DFT results

According to transition-state theory on rev-vdW-DF2//r2SCAN+rVV10, the reaction Ru(chd)(CO)2* + H2 → RuH(CO)2(chd·H)* (and then RuC8H10O2 leaves to the gas) on non-crystalline HfO<sub>2</sub> (OH coverage 6.7 nm⁻²) carrying the Ru(chd)(CO)<sub>2</sub>* fragment of Ru(chd)(CO)<sub>3</sub> → Ru(chd)(CO)<sub>2</sub>* + CO (10 Pa gas pressure, 1.19 nm² cell) (remark: not checked against measurements; a higher saddle may lie on the way; a lower path may exist; one patch of a glass that a learned potential made) has a log10 of the first-order rate constant for reaction of the adsorbed species, in s⁻¹, at 250 °C of 5.1.